Compound & Space group & Functional & Remark & Result \\
\hline
IrCoSi2 & P4/mmm & PET-OMat-S (machine-learned potential) & doubtful: it relaxed to a cell whose proportions differ from the given one's by over 8% & elastic tensor component C44 40.50 GPa; Voigt-Reuss-Hill Poisson ratio ν_VRH 0.395 \\
SnSiO₄ & P2₁, no. 4 & DFT-PBEsol & - & effective mass of electrons 0.53 m_e \\